compound, symmetry, system, functional, remark, result
amorphous In-Zn oxide (In:Zn = 5:1), -, "O atom (neighbours In at 2.10 Å (which has 5 O), In at 2.14 Å (5 O), In at 2.20 Å (5 O), In at 2.55 Å (7 O)), defect-free, quenched sample 3, 1 eV broadening, energy scale calibrated to ZnO's measured peak", LAK with a full core hole on r²SCAN geometries, not checked against measurements; a learned potential made the glass, oxygen K-edge photoabsorption cross section at peak 1 of 2 1.10 Mb; O K-edge XAS intensity at the top of peak 2 of 2 (as a cross section) 0.83 Mb
amorphous In-Ga-Zn oxide (In:Ga:Zn = 3:1:1), -, "O atom (bonded to 2 In and 1 Zn; 2.99 Å from the defect) at an O vacancy with one H 4.0 Å away (charge -1; as H on metal; the missing O was bonded to 2 In and 2 Zn; the metals nearest to the vacant site are Ga at 1.6 Å, In at 1.6 Å, Zn at 2.1 Å, Ga at 3.2 Å and Zn at 3.4 Å)", r²SCAN, "not checked against measurements; a learned potential made the glass; it may ionize in a larger cell; metals trap two of the electrons, and in HSE06 such forms are almost never as stable as charge +1; without the cell's charged background, about 0.2 eV higher per unit of positive charge; with the core hole its sign may differ", "initial-state O 1s binding energy relative to the average for oxygen in the defect-free film -0.55 eV; initial-state contribution to the O 1s binding energy shift, referenced to the same atom with no defect present -0.01 eV"
gaseous NbCl4(NHtBu), -, name: (tert-butylamido)tetrachloroniobium, ωB97X-D3(BJ), -, zero-point vibrational energy (ZPVE) 3.929 eV
wurtzite CdS, P63mc, Rh on Cd's site, HSE, less sure for a partly filled d or f shell, (0/+1) level relative to the valence band maximum 0.41 eV; (0/+1) level's depth below the conduction band minimum 1.82 eV
the aqueous cleavage of the Cd-Te bond of Cd(OH)(H2O)2-TeH (a cluster model of CdTe) by OH⁻, -, "3 further explicit waters, etchant at 1 mol/L, hydrolysis", ωB97M-V/C-PCM//B3LYP-D4, "this method missed its lab check; the metal has fewer neighbors than in many solids, so may react far more easily than its film; the metal may hold too few waters; ωB97M-V's barriers on metals are below measured ones", Gibbs free energy barrier at 25 °C (largest rise from the reactants or any preceding minimum) 68.7 kJ mol⁻¹; log10 of the reaction rate per bond in 1/s from the Eyring equation at 25 °C with 1 M etchant 0.8
wurtzite AlN, "P6_3mc, no. 186", "(Zr(Al)–H(i)) defect complex, q = 0", r²SCAN, "such values missed their lab check, which had only other elements", "initial-state Al 2p BE shift vs. pristine bulk (one atom, 5.3 Å from defect center) 0.27 eV"
the gas-phase reaction Hf(NEtMe)(OMe)3 → HfH(OMe)3 + MeN=CHMe, -, -, transition-state theory on ωB97M(2)//PBE0-D3(BJ), not checked against measurements; the saddle lies below the separated products, log10 k∞ (s⁻¹) at 300 °C -2.6; log10 k∞ (s⁻¹) at 400 °C -0.3
NiH(tmeda)Cl adsorbed on Al-terminated NiAl(100), -, tmeda: tetramethylethylenediamine, rev-vdW-DF2, -, nearest surface Al distance from adsorbate Ni 2.36 Å; shortest Ni-Ni bond length at the adsorbate/surface interface 2.75 Å; nearest surface Al distance from adsorbate N 2.23 Å; nearest surface Al distance from adsorbate Cl 2.27 Å; nearest surface Al distance from adsorbate H 1.70 Å; r(Ni–N) within the adsorbate 2.12 Å
α-cristobalite SiO2(101) slab bearing 4.9 single silanols (≡Si-OH) per square nanometer of surface, -, "band of the O-H stretch of OH bonded to Si (one mode per cell) at the reacting site after the step O-HfCl3* + tBuOH → O-HfCl2(OtBu)* + HCl (earlier: HfCl4 binds at O-H and loses Cl as HCl), 1.6 nm² per periodic cell", GGA-PBEsol, "not checked against measurements; the product may have lower forms; rough, from few k-points", in-plane IR intensity per cell (x + y) 440 km/mol
reaction Ru(PhEt)(chd)(g) + 1/2 O2(g) → Ru(s) + PhEt(g) + C6H6(g) + H2O(g), -, "PhEt: ethylbenzene, chd: 1,3-cyclohexadiene", ωB97M(2) with measured sublimation enthalpies, the same calculation in ωB97M-V missed its lab check, "change in enthalpy on reaction, ΔH, at 298 K -2.86 eV"
α-Al2O3, -, "Re(Al) defect, total spin moment of 1 μB in the +3 charge state and 2 μB in the +2 charge state", DD-r²SCAN, -, mass-weighted structural difference ΔQ = (Σ mi ΔR_i²)^½ between charge states +3 and +2 1.18 amu^½ Å; peak atomic displacement for the +3/+2 charge-state pair 0.13 Å
reaction cyclo[CH2CH2CH2CHCHCH]* → chd* + H* on Si/Ti-terminated C54-TiSi2(131) (axes a < b < c), -, "chd: 1,3-cyclohexadiene", RPBE//rev-vdW-DF2, not checked against measurements, "energy change of the surface reaction, each species adsorbed on its own 0.32 eV"
"hydroxylated hexagonal La2O3(0001), with 10.0 OH per nm²", -, "surface O atom (bonded to H and 3 La; donating an H bond to O; 0.1 Å below the adsorbate-free surface's top heavy atom) beside the adsorbed product of the step O-H* + O-Hf(C5H5)(NMe2)2* → (O)2Hf(C5H5)(NMe2)* + HNMe2 (earlier: HfCp(NMe2)3 binds at O-H and loses NMe2 as HNMe2), coverage 0.83 per nm²", PBEsol ΔSCF on r²SCAN+rVV10 geometries, "its lab check passed, but had no case like this; one of several forms of this termination; the surface is metastable, as it has a lower form; the product may have lower forms; a little less sure, as it converged slowly", binding energy Eb of the oxygen 1s level with respect to the vacuum level of the surface without adsorbates (calibrated to one measured line) 533.99 eV
out-diffusion of hydrogen at the Al-terminated (001) surface of θ-CuAl2, -, "1.4 H nm⁻², initial state: lowest-energy site 2.15–5 Å deep, final state: lowest-energy site ≤ 2.15 Å deep", rev-vdW-DF2, not checked against measurements, overall energy barrier without zero-point correction 0.28 eV; ZPE correction to the activation energy -0.04 eV; rate prefactor ν at 300 °C 9.9e+12 s⁻¹
amorphous oxide of Ga and Zn in the atomic ratio 5:1, -, "O atom (bonded to 3 Ga; to 4 Ga without the defect; 2.77 Å from the defect) at an O vacancy (charge +2; the missing O was bonded to 3 Ga; nearest metals Ga at 2.6 Å, Ga at 2.7 Å, Ga at 2.8 Å, Ga at 3.0 Å and Ga at 3.4 Å)", LAK on r²SCAN geometries, such values missed their lab check; a learned potential made the glass, ¹⁷O quadrupole coupling constant (C_Q) 4.05 MHz
gas-phase dissociative ionization e⁻ + CoCp(PH3) → CoCp⁺ + PH3 + 2 e⁻, -, -, CCSD(T)//ωB97X-D3(BJ), not checked against measurements; some of this molecule's thresholds have a large triples correction, thermochemical reaction threshold ΔE(0 K) 8.46 eV